DFT results

bare p(2×2) buckled-dimer (100) surface of silicon modified by adding 13.5 fluorine atoms per square nanometer, recoil ejection of F from the surface, primary knock-on atom F in the topmost position, 1 F–Si bond to the slab, directed along the normal toward vacuum, 1.18 nm² cell, 0 K by RPBE on r²SCAN geometries (remark: the same calculation in r2SCAN missed its lab check on differences between elements' cohesive energies) -> neutral F removal energy at frozen geometry 5.50 eV